SrZnCl4 (I41/a)
functional: r²SCAN+U, scaled to measurement
energy of Mn²⁺'s emission from r2SCAN+U: 2.34 eV

TiN/HfO₂ (2.9 nm)/SiO₂ (0.4 nm) with 1 Al and 1 Y in the cap plane and 1 Pt in the contact plane
functional: PBEsol interface line-up with HSE06 oxide band edges
effective work function: 4.30 eV

Ni2SbTe (P-6m2), (10-11) surface
functional: learned potential, on a structure that it relaxed and DFT didn't
adsorption energy of C by a learned potential, which relaxed the structure: 3.51 eV
adsorption energy of CH3 by a learned potential, which relaxed the structure: 0.67 eV
adsorption energy of C less that of CH3 by a learned potential, which relaxed the structure: 2.84 eV

perovskite SrHfS3 (Pnma)
functional: r²SCAN+rVV10
density: 5.23 g/cm³
energy above competing phases: 12 meV/atom
cohesive energy: 5.68 eV/atom

HfPd₃ (Pm-3m)
functional: DFT (r2SCAN)
net magnetic moment: 0.00 μB per atom

TaReO₆ (C2)
functional: r²SCAN+rVV10
volume: 13.2 Å³ per atom

LiVO₂(OH)₂ (Fdd2)
functional: DD-r²SCANH
calculated band gap: 6.64 eV

potassium orthostannate (P-1)
functional: DFT (r2SCAN)
net magnetic moment: 0.00 μB per atom

BaTh₃CN₃ (Pm-3m)
functional: DFT-PBE
density: 9.70 g/cm³
energy above competing phases: 326 meV/atom
cohesive energy: 6.40 eV/atom
states at Fermi level: 0.26 per eV per atom

lithium hexafluoroplumbate (P-31m), (10-10) slab
functional: HSE06, with the vacuum from r²SCAN+rVV10
ionisation energy by HSE06: 10.55 eV
electron affinity by HSE06: 5.13 eV

LiAsTeO6 (P312)
functional: r²SCAN+rVV10
density-of-states mass of the electrons: 0.49 mₑ
electron mass in the lightest direction: 0.41 mₑ
electron mass in the heaviest direction: 0.72 mₑ
electrons' distance to the next band at their edge: 2.33 eV
density-of-states mass of the holes: 8.09 mₑ
hole mass in the lightest direction: 1.95 mₑ

CsZnP (P63/mmc)
functional: hybrid DFT (HSE06)
calculated band gap: 1.08 eV

Cu₄TiS₄ (I-42m), (001) slab
functional: HSE06, with the vacuum from r²SCAN+rVV10
ionisation energy by HSE06: 6.83 eV
electron affinity by HSE06 at the most stable face: 4.45 eV

pyrite platinum diphosphide, (100) slab
functional: PET-MAD, on a structure that it relaxed and DFT didn't
adsorption energy of C by a learned potential, which relaxed the structure: 2.94 eV
adsorption energy of CH3 by a learned potential, which relaxed the structure: -0.75 eV
adsorption energy of C less that of CH3 by a learned potential, which relaxed the structure: 3.70 eV

30 nm of Si with 1×10²¹ cm⁻³ As on 1×10¹⁸ cm⁻³ B, after 0.04 s at 1250 °C with 0.8 times the interstitials
functional: r²SCAN solubility by mass action in a pair-diffusion simulation
active dopant at the surface: 18.7 10¹⁹ cm⁻³

Ag(100)|NiO|NiO|NiO at −0.4% strain
functional: r²SCAN
work function: 3.80 eV
ordering energy: 134 meV
film's stress: 3.86 N/m
work of separation: 0.986 J/m²

CsGdO₂ (P6₃/mmc)
functional: DFT (r2SCAN)
formation energy: -2.81 eV per atom

KBaScGe2O7 (Cc)
functional: DFT-PBEsol
calculated band gap: 3.81 eV

Cu2O, doped with 10^16.1 cm⁻³ Li, grown at 1100 °C with anion share 1
functional: r²SCAN
acceptor level: 0.145 eV
log10 of the solubility per cm³: 21.00

Sr₂TiSiO₆ (Fm-3m)
functional: DFT (r2SCAN)
formation energy: -3.28 eV per atom

zinc aluminum selenide (I-4)
functional: vdW-DF-cx
formation energy: -0.81 eV per atom

CaAu2O4 (I41/a)
functional: r²SCAN+rVV10
net magnetic moment: 0.00 μB per atom

VMn (P4/nmm), (110) slab, nonmagnetic calculation
functional: DFT-PBE
work function: 4.64 eV

ClV⁺ center in 3C-SiC with one side Sn, one side Ge and one back Sn atom under (+0.1, +0.2, −1.5)% strain
functional: PBE (216 sites)
zero-field splitting D: 981.4 MHz
rhombic splitting E: 39.7 MHz
contact coupling a of ¹³C at C1: 96.7 MHz
dipolar coupling b of ¹³C at C1: 17.8 MHz